First-principles data

electron-impact fragmentation of WO(OH) gas into the cation W(OH)⁺ and the atomic anion O⁻ | r2SCAN-D4//ωB97X-D3(BJ) (remark: not checked against measurements) | thermochemical threshold Eth(0 K): 13.69 eV
dissociative electron ionisation of an isolated C2H4 molecule into C2H3⁺, atomic hydrogen and 2 outgoing electrons, parent molecule: ethylene | ωB97M-V//ωB97X-D3(BJ) | thermochemical threshold Eth(0 K): 13.15 eV
the gas-phase dissociative electron attachment e⁻ + RuI(CO)4 → RuI(CO)3⁻ + CO | B2GP-PLYP-D3(BJ)//ωB97X-D3(BJ) (remark: not checked against measurements) | thermochemical threshold Eth(0 K): -1.97 eV
gas-phase dissociative ionization e⁻ + GeH2(iPr) → GeH(iPr)⁺ + H + 2 e⁻ | PBE0-D3(BJ)//ωB97X-D3(BJ) (remark: not checked against measurements) | thermochemical threshold Eth(0 K): 10.22 eV
dissociative electron capture by gaseous CBr3 to give CBr2⁻ and atomic bromine | PBE0-D3(BJ)//ωB97X-D3(BJ) (remark: not checked against measurements) | thermochemical threshold Eth(0 K): 0.51 eV
the gas-phase ion-pair formation e⁻ + RuCpEt → RuCp⁺ + C2H5⁻ + e⁻ | PBE0-D3(BJ)//ωB97X-D3(BJ) (remark: not checked against measurements) | thermochemical threshold Eth(0 K): 9.16 eV
gas-phase dissociative ionization e⁻ + As(OMe)3 → As(OMe)2⁺ + OCH3 + 2 e⁻ | B2GP-PLYP-D3(BJ)//ωB97X-D3(BJ) (remark: not checked against measurements) | thermochemical threshold Eth(0 K): 10.17 eV
gas-phase dissociative ionization e⁻ + CH2C≡CH → CHCCH⁺ + H + 2 e⁻, parent molecule: propargyl radical | CCSD(T)//ωB97X-D3(BJ) (remark: not checked against measurements) | thermochemical threshold Eth(0 K): 13.09 eV
reaction Be(OH)2(g) + e⁻ → Be(OH)⁺(g) + OH(g) + 2e⁻ | PBE0-D3(BJ)//ωB97X-D3(BJ) (remark: not checked against measurements) | thermochemical threshold Eth(0 K): 14.01 eV
gas-phase ion-pair formation e⁻ + Ni(CO)3(thf) → Ni(CO)2(thf)⁻ (as loosely held pieces) + CO⁺ + e⁻, thf: tetrahydrofuran | B2GP-PLYP-D3(BJ)//ωB97X-D3(BJ) (remark: not checked against measurements; the double hybrid and the other functionals disagree; spin-contaminated) | thermochemical threshold Eth(0 K): 17.55 eV
dissociative electron capture by gaseous SiHCl3 to give SiHCl2⁻ and atomic chlorine | CCSD(T)//ωB97X-D3(BJ) (remark: not checked against measurements) | thermochemical threshold Eth(0 K): 2.39 eV
gas-phase dissociative ionization e⁻ + MoO2Et → MoO2⁺ + C2H5 + 2 e⁻ | r2SCAN-D4//ωB97X-D3(BJ) (remark: not checked against measurements) | thermochemical threshold Eth(0 K): 11.65 eV